Relaxed structures from a DFT study of H on As's site in Al8SbAs7 (F-43m)

They can include metastable forms and reference structures, such as a clean host or a free molecule. Learned potentials proposed many of the starting structures, and made any amorphous part.

A periodic cell (Al32As27HSb4), relaxed in r2SCAN with forces of up to 0.18 eV/Å left:
64
Lattice="0 11.485 0 -11.485 0 0 0 0 11.485" pbc="T T T"
As -11.431 5.731 0.017
As -8.573 8.586 0.027
As -2.883 8.552 0.007
As -8.561 2.801 0.063
Sb -5.834 5.48 0.254
Al -4.215 1.448 1.282
Al -1.353 4.263 1.422
Al -10.007 1.416 1.469
Al -10.001 7.144 1.465
Al -4.3 7.175 1.486
Al -7.156 10.047 1.451
Al -1.507 9.96 1.489
H -5.148 2.563 1.967
Al -7.193 3.755 1.967
As -2.864 0.033 2.842
As -2.803 5.742 2.841
As -11.436 2.854 2.884
As -8.585 5.693 2.908
As -11.455 8.617 2.871
As -5.724 8.608 2.887
As -8.608 11.47 2.867
Al -7.349 1.858 3.961
Al -4.279 10.065 4.241
Al -1.386 1.411 4.284
Al -10.011 4.286 4.311
Al -7.182 7.169 4.295
Al -1.476 7.286 4.262
Al -10.023 10.048 4.316
Al -3.959 4.596 4.628
Sb -5.829 0.208 5.551
As -8.589 8.605 5.749
As -2.907 8.649 5.735
As -11.47 11.469 5.745
As -2.804 2.824 5.793
As -8.653 2.891 5.796
As -5.754 5.738 5.777
Sb -0.029 5.779 5.787
Al -10.032 1.407 7.182
Al -4.296 1.463 7.226
Al -7.177 4.261 7.221
Al -4.293 7.196 7.212
Al -1.419 10.033 7.167
Al -7.19 10.052 7.166
Al -1.453 4.257 7.319
Al -9.954 7.228 7.267
As -11.416 2.85 8.637
As -5.728 2.851 8.649
As -11.476 8.596 8.623
As -5.757 8.589 8.635
As -8.59 11.465 8.612
As -2.882 11.45 8.581
As -8.579 5.721 8.653
As -2.887 5.744 8.659
Al -1.452 1.45 9.932
Al -9.95 9.949 9.995
Al -4.292 10.007 10.048
Al -7.163 1.389 10.072
Al -4.262 4.25 10.064
Al -9.98 4.274 10.115
Al -7.179 7.119 10.113
Al -1.402 7.149 10.075
As -2.75 2.869 11.412
As -5.71 11.443 11.473
Sb -0.015 11.423 11.454

A periodic cell (Al64As55HSb8, charge -2), relaxed in r2SCAN:
128
Lattice="-11.485 0 11.485 0 11.485 11.485 -11.485 11.485 0" pbc="T T T"
As -2.86 2.87 0.009
As -8.652 11.455 2.841
As -5.728 2.866 2.873
As -8.607 5.749 2.866
As -2.859 5.728 2.87
As -11.472 8.623 2.864
As -14.346 11.489 2.881
Al -4.301 4.311 4.316
Al -7.161 7.175 4.308
Al -10.036 10.044 4.299
Al -12.88 12.918 4.307
As -5.74 5.734 5.746
As -8.595 8.605 5.744
Sb -17.212 11.476 5.748
As -11.46 11.475 5.75
As -14.343 14.347 5.738
As -8.606 2.863 5.751
Sb -11.458 5.745 5.763
Sb -0.035 5.76 5.755
As -14.33 8.607 5.762
As -8.645 14.372 5.799
Al -7.157 4.292 7.195
Al -4.32 7.187 7.179
Al -12.883 10.037 7.182
Al -7.189 10.034 7.181
Al -10.033 12.911 7.191
Al -15.719 12.974 7.249
Al -9.935 7.208 7.273
Al -12.995 15.739 7.257
As -14.327 5.741 8.625
As -2.901 5.752 8.632
As -17.216 8.626 8.625
As -11.453 8.588 8.63
As -5.767 8.571 8.646
As -0.034 8.633 8.607
As -14.329 11.462 8.614
As -8.585 11.466 8.621
As -17.215 14.341 8.63
As -11.461 14.36 8.605
As -8.624 17.243 8.62
As -8.583 5.694 8.66
Al -9.92 9.929 10.011
Al -4.323 10.05 10.028
Al -12.913 12.951 9.968
Al -15.755 15.745 10.046
Al -12.932 18.672 10.05
Al -9.979 4.194 10.108
Al -12.858 7.129 10.081
Al -7.16 7.069 10.135
Al -15.78 10.033 10.052
Al -7.158 12.915 10.052
Al -18.719 12.952 10.082
Al -10.049 15.808 10.054
As -17.234 11.451 11.428
As -14.261 14.351 11.427
Sb -17.221 5.744 11.477
As -11.415 5.7 11.508
As -8.562 8.544 11.53
As -20.105 8.628 11.48
As -14.325 8.588 11.477
As -2.897 8.615 11.469
Sb -11.433 11.443 11.478
As -5.74 11.474 11.493
Sb -0.031 11.503 11.473
As -8.606 14.356 11.478
As -11.483 17.241 11.477
As -19.955 14.422 11.588
Sb -17.292 16.934 11.771
Al -15.712 12.865 12.742
Al -12.876 4.296 12.928
Al -7.147 10.02 12.942
Al -18.661 10.066 12.913
Al -4.298 12.91 12.914
Al -21.428 13.005 12.903
Al -12.906 15.813 12.924
Al -15.739 18.665 12.947
Al -10.049 18.671 12.909
Al -9.942 7.064 12.995
Al -15.72 7.231 12.98
Al -12.942 9.962 12.983
Al -9.977 12.973 12.982
Al -7.227 15.733 12.979
Al -12.987 21.472 12.967
H -16.701 13.918 13.472
Al -18.011 15.256 13.959
As -17.228 8.614 14.345
As -14.346 11.489 14.316
As -11.444 8.57 14.358
As -8.602 11.469 14.361
As -22.927 14.35 14.364
As -11.477 14.357 14.352
As -19.948 17.127 14.405
As -14.304 17.261 14.361
As -17.21 20.065 14.375
Al -18.866 13.273 15.446
Al -16.014 15.895 15.612
Al -13.001 7.261 15.74
Al -15.781 10.059 15.72
Al -7.228 12.972 15.74
Al -9.981 15.733 15.737
Al -12.942 18.727 15.736
Al -15.718 21.457 15.737
Al -10.07 10.06 15.8
Al -12.966 12.961 15.782
Al -21.454 15.776 15.762
Al -18.689 18.659 15.844
Sb -17.351 11.662 17.043
As -14.458 14.435 17.112
As -8.632 8.646 17.246
As -14.403 8.654 17.217
As -11.517 11.512 17.204
As -17.223 17.295 17.302
Al -12.942 10.076 18.642
Al -15.775 13.005 18.622
Al -10.074 12.917 18.659
Al -13.019 15.711 18.666
Al -18.662 15.822 18.664
Al -21.497 18.74 18.725
Al -15.781 18.673 18.697
Al -18.727 21.489 18.737
As -14.413 11.501 20.045
As -8.625 11.495 20.095
As -17.229 14.359 20.092
As -11.5 14.365 20.079
Al -13.004 12.975 21.432
Al -15.721 15.728 21.471
Al -18.724 18.735 21.478
Al -21.498 21.494 21.469

A periodic cell (Al32As27HSb4, charge -2), relaxed in r2SCAN with forces of up to 0.11 eV/Å left:
64
Lattice="0 11.485 0 -11.485 0 0 0 0 11.485" pbc="T T T"
As -5.665 0.087 0.046
As -8.582 8.63 0.005
As -8.56 2.883 0.069
As -2.903 2.862 0.089
Sb -5.857 5.581 0.231
Al -1.409 4.335 1.427
Al -10.027 7.194 1.444
Al -7.143 10.11 1.418
Al -10.001 1.483 1.478
Al -4.261 7.219 1.488
Al -1.498 9.993 1.498
Al -4.373 1.601 1.795
Al -7.222 3.94 2.022
H -5.768 1.352 2.729
As -8.63 11.476 2.848
As -2.806 0.008 2.92
As -11.462 2.898 2.883
As -8.633 5.796 2.929
As -2.818 5.783 2.856
As -11.468 8.634 2.884
As -5.725 8.653 2.877
Al -7.161 1.812 3.77
Al -4.349 4.064 3.876
Al -1.389 1.446 4.346
Al -10.003 4.292 4.311
Al -7.146 7.186 4.329
Al -1.501 7.28 4.262
Al -10.023 10.074 4.311
Al -4.272 10.071 4.284
Sb -5.834 0.203 5.602
As -5.675 5.652 5.608
As -8.58 2.867 5.701
As -2.872 2.907 5.689
As -11.442 0.012 5.772
Sb -0.031 5.789 5.793
As -8.581 8.642 5.758
As -2.893 8.652 5.767
Al -7.152 4.315 7.113
Al -4.323 7.127 7.132
Al -10.009 1.481 7.175
Al -4.26 1.529 7.184
Al -7.194 10.082 7.199
Al -1.424 10.079 7.184
Al -1.529 4.262 7.259
Al -9.958 7.255 7.258
As -8.587 0.041 8.634
As -2.886 0.029 8.589
As -11.48 2.882 8.633
As -5.732 2.902 8.619
As -8.567 5.74 8.613
As -11.477 8.63 8.625
As -5.738 8.604 8.605
As -2.913 5.747 8.665
Al -1.537 1.528 10.011
Al -9.968 10.011 9.995
Al -7.141 1.454 10.095
Al -9.997 4.308 10.078
Al -4.29 4.262 10.097
Al -7.191 7.176 10.069
Al -1.429 7.183 10.059
Al -4.318 10.092 10.053
Sb -0.025 0.004 11.464
As -11.446 5.761 11.477
As -2.888 8.619 11.472

A periodic cell (Al32As27HSb4, charge -2), relaxed in r2SCAN with forces of up to 0.22 eV/Å left:
64
Lattice="0 11.485 0 -11.485 0 0 0 0 11.485" pbc="T T T"
As -0.037 5.735 0.002
As -3.025 2.801 0.151
Sb -5.894 5.559 0.222
Al -10.018 1.478 1.445
Al -1.483 4.286 1.437
Al -10.085 7.178 1.433
Al -7.217 10.039 1.364
Al -4.306 7.205 1.489
Al -1.527 9.984 1.479
Al -4.642 1.322 1.693
Al -7.42 3.937 1.844
As -8.563 0.036 2.779
As -11.475 2.894 2.866
As -8.678 5.804 2.914
As -2.801 5.84 2.875
As -5.755 8.649 2.861
As -11.459 8.674 2.863
As -2.851 11.469 2.879
Al -6.805 1.822 3.325
H -5.137 3.622 3.339
Al -1.435 1.451 4.291
Al -9.982 4.251 4.316
Al -7.188 7.209 4.303
Al -1.46 7.322 4.267
Al -4.273 10.048 4.284
Al -10.002 10.147 4.265
Al -4.22 4.47 4.364
Sb -5.845 0.253 5.489
As -8.509 2.826 5.63
As -11.47 0.047 5.731
As -2.858 2.913 5.739
As -8.614 8.672 5.722
As -5.762 5.794 5.772
Sb -0.029 5.77 5.775
As -2.897 8.645 5.775
Al -10.021 1.537 7.118
Al -7.237 4.289 7.131
Al -7.203 10.125 7.123
Al -4.313 1.516 7.168
Al -4.339 7.196 7.206
Al -9.982 7.274 7.232
Al -1.436 10.102 7.161
Al -1.53 4.278 7.282
As -8.638 0.034 8.564
As -2.923 0.027 8.573
As -5.771 2.894 8.607
As -0.055 2.867 8.63
As -8.624 5.748 8.607
As -5.8 8.625 8.586
As -0.034 8.627 8.604
As -2.947 5.738 8.676
Al -7.206 1.427 10.029
Al -1.614 1.531 10.037
Al -10.091 4.314 10.029
Al -10.001 10.009 9.955
Al -4.347 10.041 9.997
Al -4.324 4.228 10.104
Al -7.229 7.158 10.053
Al -1.465 7.175 10.057
As -8.666 2.87 11.428
As -5.775 11.432 11.401
Sb -0.061 11.482 11.44
As -8.654 8.585 11.451
As -2.927 8.603 11.464

A periodic cell (Al32As27HSb4, charge +2), relaxed in HSE06:
64
Lattice="0 11.485 0 -11.485 0 0 0 0 11.485" pbc="T T T"
As -8.582 8.604 0.002
Sb -5.778 5.581 0.157
Al -3.899 1.072 1.058
Al -1.353 4.302 1.436
Al -10.025 7.169 1.421
Al -7.165 10.029 1.442
Al -10.044 1.443 1.451
Al -4.274 7.221 1.486
Al -1.462 9.929 1.472
Al -7.398 4.112 1.627
As -2.793 5.785 2.83
As -8.63 11.478 2.82
As -11.448 2.872 2.867
H -6.843 2.87 2.871
As -8.636 5.749 2.927
As -11.426 8.618 2.868
As -5.737 8.609 2.867
As -2.809 11.452 2.901
Al -7.383 1.623 4.117
Al -4.279 10 4.246
Al -1.361 1.444 4.295
Al -10.044 4.288 4.296
Al -7.165 7.196 4.303
Al -1.457 7.303 4.261
Al -10.027 10.061 4.319
Al -3.899 4.68 4.666
Sb -5.768 0.152 5.587
As -11.465 0 5.739
As -8.631 2.919 5.746
As -8.586 8.626 5.735
As -2.885 8.646 5.745
As -2.809 2.838 5.772
As -5.748 5.768 5.769
Sb -0.025 5.789 5.784
Al -10.028 1.42 7.163
Al -4.279 1.492 7.225
Al -7.165 4.297 7.195
Al -4.292 7.211 7.211
Al -7.198 10.053 7.171
Al -1.415 10.055 7.169
Al -1.462 4.267 7.294
Al -9.958 7.253 7.25
As -8.586 0.004 8.598
As -11.426 2.871 8.606
As -5.737 2.872 8.614
As -8.582 5.738 8.62
As -2.882 5.751 8.642
As -11.477 8.615 8.608
As -5.762 8.61 8.613
As -2.884 11.478 8.578
Al -1.457 1.477 9.921
Al -7.164 1.435 10.028
Al -4.274 4.252 10.003
Al -1.413 7.174 10.049
Al -9.958 9.973 9.971
Al -4.292 10.013 10.012
Al -10.025 4.318 10.055
Al -7.199 7.166 10.059
As -2.792 2.909 11.439
Sb -0.025 11.44 11.435
As -8.635 2.812 11.476
As -11.457 5.748 11.475
As -2.882 8.582 11.473
As -5.748 11.454 11.456

A periodic cell (Al32As27HSb4, charge +1, net moment 1 μB), relaxed in HSE06:
64
Lattice="0 11.485 0 -11.485 0 0 0 0 11.485" pbc="T T T"
As -5.714 0.026 0.025
As -8.619 2.814 0
As -8.571 8.606 0
Sb -5.779 5.593 0.144
Al -4.089 1.361 1.32
Al -1.367 4.318 1.418
Al -10.014 7.167 1.422
Al -7.152 10.048 1.433
Al -10.043 1.45 1.457
Al -4.26 7.215 1.482
Al -1.469 9.948 1.471
Al -7.352 4.092 1.644
As -2.791 5.781 2.829
As -8.654 11.453 2.824
H -6.974 2.826 2.912
As -11.466 2.871 2.866
As -8.619 5.737 2.922
As -11.438 8.608 2.865
As -5.732 8.611 2.864
As -2.809 11.469 2.884
Al -7.431 1.607 4.13
Al -4.266 10.018 4.233
Al -1.377 1.426 4.31
Al -10.043 4.28 4.287
Al -7.148 7.176 4.309
Al -1.473 7.287 4.258
Al -10.037 10.037 4.32
Al -4.087 4.419 4.379
Sb -5.773 0.158 5.579
As -5.714 5.712 5.711
As -8.574 8.618 5.735
As -2.888 8.647 5.739
As -11.458 11.475 5.747
As -8.654 2.913 5.77
As -2.809 2.853 5.753
Sb -0.019 5.789 5.776
Al -10.037 1.417 7.185
Al -4.266 1.503 7.205
Al -7.152 4.304 7.175
Al -9.953 7.247 7.246
Al -4.293 7.179 7.172
Al -7.187 10.053 7.17
Al -1.422 10.053 7.169
Al -1.469 4.266 7.274
As -8.574 0.002 8.604
As -11.438 2.872 8.613
As -5.732 2.873 8.611
As -8.572 5.737 8.616
As -2.878 5.753 8.632
As -11.472 8.616 8.606
As -5.737 8.617 8.605
As -2.888 11.483 8.575
Al -1.472 1.479 9.936
Al -7.148 1.427 10.046
Al -4.26 4.255 10.007
Al -7.188 7.178 10.043
Al -1.412 7.175 10.046
Al -9.953 9.975 9.974
Al -4.293 10.05 10.043
Al -10.014 4.315 10.055
As -2.791 2.907 11.441
Sb -0.019 11.446 11.433
As -11.443 5.753 11.469
As -2.878 8.589 11.469

A periodic cell (Al32As27HSb4), relaxed in HSE06:
64
Lattice="0 11.485 0 -11.485 0 0 0 0 11.485" pbc="T T T"
As -5.681 0.129 0.102
Sb -5.881 5.492 0.219
Al -10.048 1.433 1.423
Al -1.346 4.335 1.376
Al -10.016 7.18 1.4
Al -4.306 7.169 1.444
Al -1.505 9.944 1.45
Al -7.155 10.09 1.428
Al -4.087 1.562 1.511
Al -7.364 3.849 1.86
As -11.468 2.868 2.842
H -4.397 2.914 2.797
As -2.791 5.77 2.791
As -11.461 8.613 2.843
As -5.74 8.607 2.841
As -8.646 11.484 2.825
As -8.645 5.727 2.872
As -2.811 11.469 2.885
Al -7.347 1.856 3.855
Al -4.086 4.196 4.147
Al -1.499 7.283 4.235
Al -4.306 10.042 4.231
Al -1.354 1.403 4.308
Al -10.048 4.287 4.276
Al -7.156 7.13 4.263
Al -10.02 10.038 4.287
Sb -5.856 0.226 5.484
As -5.68 5.609 5.581
As -2.811 2.825 5.726
As -8.646 2.886 5.712
As -8.564 8.6 5.705
As -2.916 8.647 5.718
As -11.441 11.451 5.744
Sb -0.046 5.789 5.764
Al -7.155 4.283 7.105
Al -4.32 7.136 7.112
Al -7.186 10.07 7.125
Al -10.021 1.424 7.157
Al -4.305 1.479 7.153
Al -9.954 7.243 7.219
Al -1.437 10.044 7.151
Al -1.504 4.261 7.251
As -2.916 11.478 8.549
As -8.564 0.006 8.595
As -11.461 2.867 8.582
As -5.74 2.87 8.588
As -8.56 5.728 8.574
As -2.916 5.744 8.619
As -11.477 8.611 8.584
As -5.751 8.606 8.589
Al -1.498 1.476 9.913
Al -10.017 4.31 10.016
Al -4.307 4.266 10.026
Al -1.438 7.179 10.016
Al -9.954 9.976 9.952
Al -7.156 1.447 10.064
Al -7.188 7.14 10.055
Al -4.32 10.083 10.059
As -2.791 2.92 11.425
As -11.435 5.774 11.421
Sb -0.047 11.431 11.407
As -8.646 2.837 11.467
As -8.56 8.622 11.467
As -2.917 8.576 11.451

A periodic cell (Al32As27HSb4, charge -1, net moment 1 μB), relaxed in HSE06 with forces of up to 0.11 eV/Å left:
64
Lattice="0 11.485 0 -11.485 0 0 0 0 11.485" pbc="T T T"
As -8.52 2.832 0.054
Sb -5.83 5.476 0.222
Al -9.998 1.446 1.426
Al -4.474 1.507 1.35
Al -1.41 4.282 1.423
Al -7.189 10.005 1.415
Al -9.967 7.067 1.46
Al -4.279 7.168 1.457
Al -1.528 9.979 1.471
Al -6.893 3.594 1.969
As -2.942 0.053 2.805
As -8.466 5.589 2.849
As -2.772 5.81 2.845
As -11.447 8.601 2.832
As -8.655 11.423 2.822
As -11.46 2.85 2.851
As -5.743 8.583 2.857
H -5.295 3.921 3.202
Al -7.309 1.715 3.89
Al -9.971 4.256 4.247
Al -4.285 10.03 4.218
Al -1.463 1.439 4.256
Al -4.252 4.512 4.312
Al -7.187 7.133 4.297
Al -1.452 7.29 4.254
Al -10.06 10.037 4.292
Sb -5.838 0.155 5.539
As -0.024 0.003 5.701
As -8.612 2.847 5.72
As -2.898 2.902 5.679
Sb -11.481 5.748 5.743
As -8.613 8.6 5.717
As -2.898 8.644 5.729
As -5.74 5.786 5.798
Al -10.058 1.422 7.139
Al -7.207 10.028 7.146
Al -4.302 1.499 7.152
Al -1.498 4.242 7.228
Al -7.173 4.271 7.161
Al -9.963 7.214 7.245
Al -4.304 7.201 7.205
Al -1.439 10.057 7.151
As -5.747 2.847 8.611
As -11.47 2.854 8.604
As -8.592 5.696 8.626
As -2.876 5.739 8.624
As -5.775 8.587 8.626
As -0.011 8.592 8.591
As -8.628 11.452 8.563
As -2.917 11.481 8.552
Al -1.517 1.474 9.948
Al -7.216 1.391 10.028
Al -4.272 4.254 10.021
Al -9.978 9.943 9.97
Al -4.315 10.022 10.017
Al -9.991 4.242 10.091
Al -7.186 7.092 10.087
Al -1.41 7.143 10.058
As -5.775 11.424 11.429
Sb -0.03 11.442 11.429
As -2.864 2.854 11.47
As -11.445 5.703 11.482
As -8.603 8.545 11.476
As -2.891 8.574 11.456

A periodic cell (Al32As27HSb4, charge -2), relaxed in HSE06:
64
Lattice="0 11.485 0 -11.485 0 0 0 0 11.485" pbc="T T T"
As -11.431 5.713 0.006
As -8.611 8.552 -0.001
As -8.465 2.818 0.075
Sb -5.865 5.457 0.242
Al -4.562 1.638 1.281
Al -9.975 1.45 1.43
Al -1.408 4.273 1.403
Al -4.303 7.159 1.441
Al -7.18 10.019 1.404
Al -9.975 7.088 1.502
Al -1.562 10.018 1.477
Al -6.565 3.267 1.936
As -2.988 0.117 2.762
As -11.45 2.86 2.848
As -8.449 5.609 2.801
As -2.803 5.781 2.835
As -0.012 8.621 2.831
As -8.659 11.412 2.837
As -5.745 8.591 2.856
H -5.337 3.811 3.341
Al -7.357 1.744 3.947
Al -1.472 1.442 4.234
Al -9.949 4.305 4.214
Al -1.486 7.28 4.241
Al -4.293 10.07 4.192
Al -4.256 4.491 4.347
Al -7.226 7.138 4.274
Al -10.078 10.03 4.286
Sb -5.854 0.16 5.553
As -0.032 0.011 5.694
As -2.88 2.897 5.704
Sb -0.006 5.756 5.729
As -8.621 8.61 5.723
As -2.917 8.659 5.709
As -8.655 2.88 5.751
As -5.757 5.796 5.789
Al -10.069 1.432 7.144
Al -7.207 10.029 7.15
Al -1.444 10.055 7.138
Al -4.304 1.494 7.161
Al -7.175 4.277 7.173
Al -1.484 4.251 7.24
Al -9.968 7.214 7.243
Al -4.316 7.206 7.188
As -11.45 2.868 8.618
As -5.741 2.852 8.62
As -8.592 5.706 8.637
As -2.878 5.754 8.614
As -5.78 8.575 8.618
As -0.013 8.596 8.59
As -8.634 11.453 8.555
As -2.91 11.472 8.55
Al -1.495 1.474 9.932
Al -7.206 1.367 10.028
Al -4.273 4.282 10.031
Al -9.975 9.945 9.974
Al -4.315 9.995 10.005
Al -9.955 4.235 10.127
Al -7.178 7.096 10.105
Al -1.405 7.142 10.062
As -2.831 2.857 11.419
As -5.744 11.398 11.402
Sb -0.024 11.447 11.435
As -2.888 8.569 11.462

A periodic cell (Al32As27HSb4, charge +2), relaxed in DD-RSH-CAM:
64
Lattice="0 11.485 0 -11.485 0 0 0 0 11.485" pbc="T T T"
As -8.582 8.604 0.002
Sb -5.779 5.578 0.161
Al -3.902 1.077 1.063
Al -1.353 4.303 1.436
Al -10.025 7.168 1.42
Al -7.165 10.03 1.443
Al -10.044 1.443 1.451
Al -4.275 7.22 1.486
Al -1.463 9.929 1.473
Al -7.395 4.105 1.634
As -2.793 5.785 2.828
As -8.629 11.479 2.82
As -11.448 2.872 2.866
H -6.839 2.87 2.87
As -8.635 5.748 2.927
As -11.425 8.618 2.868
As -5.737 8.609 2.867
As -2.81 11.453 2.903
Al -7.379 1.629 4.11
Al -4.28 10 4.247
Al -1.362 1.444 4.295
Al -10.045 4.288 4.296
Al -7.165 7.196 4.303
Al -1.458 7.304 4.261
Al -10.026 10.062 4.319
Al -3.903 4.676 4.662
Sb -5.769 0.155 5.585
As -11.465 0 5.739
As -8.63 2.919 5.745
As -8.585 8.626 5.735
As -2.885 8.647 5.746
As -2.81 2.836 5.771
As -5.75 5.767 5.769
Sb -0.026 5.79 5.784
Al -10.027 1.42 7.163
Al -4.279 1.492 7.225
Al -7.165 4.296 7.194
Al -4.292 7.21 7.21
Al -7.198 10.054 7.17
Al -1.415 10.055 7.169
Al -1.463 4.266 7.294
Al -9.957 7.253 7.251
As -8.586 0.005 8.598
As -11.425 2.871 8.606
As -5.737 2.872 8.614
As -8.582 5.738 8.62
As -2.882 5.752 8.642
As -11.477 8.615 8.608
As -5.762 8.61 8.613
As -2.885 11.478 8.578
Al -1.458 1.478 9.92
Al -7.164 1.435 10.028
Al -4.275 4.253 10.003
Al -1.413 7.174 10.049
Al -9.958 9.973 9.97
Al -4.292 10.013 10.013
Al -10.025 4.318 10.056
Al -7.198 7.165 10.06
As -2.792 2.911 11.439
Sb -0.026 11.439 11.434
As -8.635 2.811 11.476
As -11.457 5.749 11.475
As -2.882 8.582 11.472
As -5.749 11.455 11.457

A periodic cell (Al32As27HSb4, charge +1, net moment 1 μB), relaxed in DD-RSH-CAM:
64
Lattice="0 11.485 0 -11.485 0 0 0 0 11.485" pbc="T T T"
As -5.716 0.025 0.024
As -8.618 2.814 0.002
As -8.571 8.606 0
Sb -5.781 5.591 0.146
Al -4.092 1.36 1.319
Al -1.367 4.318 1.419
Al -10.013 7.166 1.422
Al -7.152 10.048 1.433
Al -10.043 1.449 1.457
Al -4.26 7.215 1.482
Al -1.47 9.947 1.472
Al -7.347 4.085 1.651
As -2.792 5.78 2.829
As -8.653 11.453 2.824
H -6.97 2.825 2.913
As -11.466 2.871 2.866
As -8.617 5.735 2.922
As -11.437 8.608 2.865
As -5.732 8.61 2.864
As -2.81 11.47 2.884
Al -7.429 1.612 4.125
Al -4.266 10.018 4.233
Al -1.378 1.426 4.31
Al -10.043 4.28 4.288
Al -7.148 7.175 4.309
Al -1.474 7.287 4.257
Al -10.036 10.038 4.321
Al -4.09 4.42 4.379
Sb -5.773 0.161 5.576
As -5.716 5.713 5.712
As -8.574 8.618 5.735
As -2.889 8.647 5.739
As -11.458 11.475 5.747
As -8.653 2.914 5.769
As -2.81 2.853 5.752
Sb -0.02 5.79 5.776
Al -10.037 1.417 7.184
Al -4.266 1.503 7.205
Al -7.153 4.303 7.175
Al -9.953 7.248 7.247
Al -4.293 7.179 7.172
Al -7.187 10.054 7.168
Al -1.422 10.053 7.169
Al -1.47 4.265 7.274
As -8.574 0.002 8.604
As -11.437 2.872 8.614
As -5.732 2.873 8.612
As -8.572 5.737 8.616
As -2.878 5.753 8.632
As -11.472 8.616 8.606
As -5.737 8.617 8.605
As -2.888 11.483 8.575
Al -1.474 1.48 9.935
Al -7.148 1.427 10.047
Al -4.26 4.255 10.007
Al -7.188 7.178 10.043
Al -1.412 7.175 10.046
Al -9.952 9.975 9.974
Al -4.293 10.05 10.043
Al -10.013 4.315 10.056
As -2.792 2.908 11.441
Sb -0.02 11.445 11.433
As -11.443 5.753 11.469
As -2.878 8.589 11.468

A periodic cell (Al32As27HSb4), relaxed in DD-RSH-CAM:
64
Lattice="0 11.485 0 -11.485 0 0 0 0 11.485" pbc="T T T"
As -5.681 0.131 0.103
Sb -5.883 5.49 0.22
Al -10.048 1.433 1.423
Al -1.346 4.335 1.376
Al -10.016 7.18 1.4
Al -4.307 7.169 1.444
Al -7.154 10.09 1.428
Al -4.091 1.567 1.517
Al -1.507 9.944 1.45
Al -7.361 3.848 1.862
As -8.645 0 2.826
As -11.468 2.868 2.842
H -4.398 2.915 2.796
As -2.792 5.769 2.791
As -11.461 8.613 2.843
As -5.739 8.607 2.84
As -8.644 5.726 2.872
As -2.813 11.471 2.886
Al -7.342 1.856 3.854
Al -4.091 4.191 4.141
Al -1.5 7.283 4.234
Al -4.305 10.042 4.231
Al -1.354 1.402 4.309
Al -10.048 4.287 4.276
Al -7.155 7.13 4.263
Al -10.02 10.038 4.287
Sb -5.856 0.227 5.484
As -5.68 5.607 5.579
As -2.812 2.825 5.725
As -8.645 2.885 5.71
As -8.563 8.599 5.704
As -2.917 8.648 5.718
As -11.44 11.451 5.744
Sb -0.046 5.789 5.764
Al -7.154 4.282 7.104
Al -4.32 7.135 7.111
Al -7.186 10.069 7.126
Al -10.02 1.423 7.157
Al -4.305 1.479 7.154
Al -9.953 7.243 7.22
Al -1.437 10.044 7.152
Al -1.506 4.26 7.251
As -2.917 11.478 8.549
As -8.564 0.006 8.595
As -11.461 2.867 8.582
As -5.739 2.87 8.588
As -8.559 5.728 8.573
As -2.916 5.744 8.619
As -11.477 8.611 8.584
As -5.751 8.606 8.589
Al -1.5 1.476 9.913
Al -10.016 4.31 10.016
Al -4.307 4.267 10.026
Al -1.438 7.179 10.016
Al -9.953 9.976 9.952
Al -7.155 1.447 10.065
Al -7.189 7.14 10.055
Al -4.32 10.084 10.06
As -2.792 2.921 11.427
As -11.434 5.775 11.421
Sb -0.047 11.431 11.406
As -8.645 2.837 11.469
As -8.559 8.623 11.467
As -2.917 8.576 11.451

A periodic cell (Al32As27HSb4, charge -1, net moment 1 μB), relaxed in DD-RSH-CAM with forces of up to 0.10 eV/Å left:
64
Lattice="0 11.485 0 -11.485 0 0 0 0 11.485" pbc="T T T"
As -8.517 2.834 0.056
Sb -5.832 5.476 0.223
Al -9.998 1.447 1.426
Al -4.479 1.51 1.356
Al -1.411 4.281 1.423
Al -7.189 10.005 1.415
Al -9.967 7.066 1.459
Al -4.279 7.169 1.456
Al -1.528 9.98 1.471
Al -6.887 3.595 1.97
As -2.944 0.054 2.805
As -8.463 5.586 2.848
As -2.773 5.809 2.844
As -11.446 8.6 2.831
As -8.654 11.424 2.822
As -11.461 2.85 2.851
As -5.743 8.583 2.857
H -5.3 3.919 3.199
Al -7.304 1.715 3.89
Al -9.971 4.256 4.246
Al -4.284 10.03 4.218
Al -1.463 1.438 4.256
Al -4.257 4.509 4.308
Al -7.187 7.133 4.296
Al -1.453 7.29 4.254
Al -10.06 10.037 4.292
Sb -5.837 0.155 5.539
As -0.024 0.003 5.701
As -8.611 2.846 5.719
As -2.9 2.901 5.677
Sb -11.481 5.748 5.742
As -8.613 8.6 5.717
As -2.897 8.644 5.729
As -5.741 5.785 5.797
Al -10.058 1.423 7.139
Al -7.207 10.028 7.147
Al -4.301 1.499 7.153
Al -1.499 4.242 7.227
Al -7.173 4.27 7.161
Al -9.962 7.214 7.245
Al -4.304 7.199 7.205
Al -1.438 10.057 7.152
As -5.747 2.847 8.612
As -11.47 2.854 8.604
As -8.592 5.696 8.625
As -2.876 5.738 8.624
As -5.775 8.587 8.626
As -0.011 8.592 8.591
As -8.627 11.453 8.563
As -2.917 11.481 8.552
Al -1.518 1.476 9.948
Al -7.216 1.391 10.029
Al -4.273 4.254 10.021
Al -9.978 9.943 9.97
Al -4.315 10.022 10.018
Al -9.99 4.242 10.092
Al -7.187 7.093 10.086
Al -1.409 7.143 10.058
As -5.774 11.425 11.431
Sb -0.03 11.442 11.428
As -2.867 2.853 11.472
As -11.445 5.702 11.482
As -8.603 8.546 11.476
As -2.891 8.575 11.455
